DFT results

According to DFT-r2SCAN, O₃Rh₂(II) has a crystal density of 8.31 g/cm3, an energy relative to the most stable decomposition products of -33 meV per atom and a cohesive energy of the solid of 4.77 eV per atom. Measurements on it find a density of 8.28 g/cm³ (high-pressure orthorhombic, directly measured density).

At the DFT-r2SCAN level, Bi₄Ce₃Pt₃ (No. 220) (non-spin-polarized) shows a crystal density of 12.17 g/cm3 and a cohesive energy of the solid of 4.77 eV per atom.

At the DFT-r2SCAN level, Li₂Se₃Sn₂ (No. 12) shows a crystal density of 4.68 g/cm3, an energy relative to the most stable decomposition products of 47 meV per atom and a cohesive energy of the solid of 3.29 eV per atom.

According to r2SCAN+U, MnPd3O6 (Cmmm) has a crystal density of 6.99 g/cm3 and an energy relative to the most stable decomposition products of 13 meV per atom.

According to DFT-r2SCAN, Ir4Si5 (P21/m) has a crystal density of 11.58 g/cm3, an energy relative to the most stable decomposition products of -4 meV per atom, a cohesive energy of the solid of 6.48 eV per atom and a DOS at EF of 0.14 per eV per atom.

According to DFT-r2SCAN, L10 MnPt has a crystal density of 14.11 g/cm3, an energy relative to the most stable decomposition products of -173 meV per atom, a cohesive energy of the solid of 5.21 eV per atom and a DOS at EF of 0.09 per eV per atom.

According to DFT-r2SCAN, Cu₄KSb₂ (No. 166) has a crystal density of 6.17 g/cm3, an energy relative to the most stable decomposition products of 6 meV per atom, a cohesive energy of the solid of 3.24 eV per atom and a DOS at EF of 0.24 per eV per atom.

According to DFT-r2SCAN, Ba₃Gd₂O₇ (No. 139) has a crystal density of 6.52 g/cm3, an energy relative to the most stable decomposition products of 100 meV per atom, a cohesive energy of the solid of 5.75 eV per atom and a DOS at EF of 0.12 per eV per atom.

According to r2SCAN+U, CuNiMnO4 (P4322) has a crystal density of 5.67 g/cm3 and an energy relative to the most stable decomposition products of 42 meV per atom.

According to DFT-r2SCAN, NiHf2N2 (P-3m1) has a crystal density of 10.33 g/cm3, an energy relative to the most stable decomposition products of 532 meV per atom, a cohesive energy of the solid of 6.42 eV per atom and a DOS at EF of 0.32 per eV per atom.

At the DFT-r2SCAN level, Y₂CH (No. 166) shows a crystal density of 4.88 g/cm3, an energy relative to the most stable decomposition products of 31 meV per atom and a DOS at EF of 0.35 per eV per atom.

At the DFT-r2SCAN level, O₆Si₂Zr (No. 15) shows a crystal density of 3.50 g/cm3, an energy relative to the most stable decomposition products of 58 meV per atom and a cohesive energy of the solid of 6.77 eV per atom.

At the DFT (LDA) level, InMgSr₃ (No. 63) shows a crystal density of 3.83 g/cm3, an energy relative to the most stable decomposition products of 22 meV per atom and a DOS at EF of 0.67 per eV per atom.

At the DFT-r2SCAN level, Ta2NiAs (P21/m) shows a crystal density of 13.59 g/cm3, a cohesive energy of the solid of 6.28 eV per atom and a DOS at EF of 0.47 per eV per atom.

At the r2SCAN+rVV10 level, B₂Co₂Sm (No. 139) shows a crystal density of 7.93 g/cm3, an energy relative to the most stable decomposition products of -48 meV per atom and a DOS at EF of 0.32 per eV per atom.

At the DFT-r2SCAN level, AuPt₃ (No. 166) shows a crystal density of 20.56 g/cm3, an energy relative to the most stable decomposition products of 30 meV per atom, a cohesive energy of the solid of 5.09 eV per atom and a DOS at EF of 1.26 per eV per atom.

At the r2SCAN+rVV10 level, In₂Se₂Te (No. 109) shows a crystal density of 5.05 g/cm3, an energy relative to the most stable decomposition products of 9 meV per atom and a cohesive energy of the solid of 3.22 eV per atom.

At the r2SCAN+rVV10 level, B1 CaTe shows a crystal density of 4.35 g/cm3, an energy relative to the most stable decomposition products of -998 meV per atom and a cohesive energy of the solid of 4.29 eV per atom. In the lab, CaTe (Fm-3m) shows a density of 4.33 g/cm³ (B1) and a cohesive energy of 662 kJ/mol (heats of formation).

At the r2SCAN+U level, AlC₂LiO₆ (No. 148) shows a crystal density of 2.95 g/cm3 and an energy relative to the most stable decomposition products of -48 meV per atom.

At the vdW-DF3-opt2 level, rucklidgeite (Bi₂PbTe₄) shows a crystal density of 7.83 g/cm3 and an energy relative to the most stable decomposition products of -4 meV per atom. Measurements on Bi2PbTe4 (R-3m) find a density of 7.92 g/cm³ (trigonal).

At the DFT-r2SCAN level, GaHo₅S₄ (No. 87) shows a crystal density of 7.90 g/cm3, an energy relative to the most stable decomposition products of -4 meV per atom and a DOS at EF of 0.27 per eV per atom.

At the DFT-r2SCAN level, CdMg₂S₄Zn (No. 121) shows a crystal density of 3.28 g/cm3, an energy relative to the most stable decomposition products of 22 meV per atom and a cohesive energy of the solid of 3.49 eV per atom.

At the DFT-r2SCAN level, AlCCo₂La₂ (No. 71) shows a crystal density of 6.27 g/cm3, an energy relative to the most stable decomposition products of -2 meV per atom, a cohesive energy of the solid of 5.06 eV per atom and a DOS at EF of 0.56 per eV per atom.

At the r2SCAN+rVV10 level, Se₃SiTl₂ (No. 2) shows a crystal density of 6.53 g/cm3, an energy relative to the most stable decomposition products of -7 meV per atom and a cohesive energy of the solid of 3.49 eV per atom. Experimentally, it has a density of 6.49 g/cm³ (triclinic, X-ray density).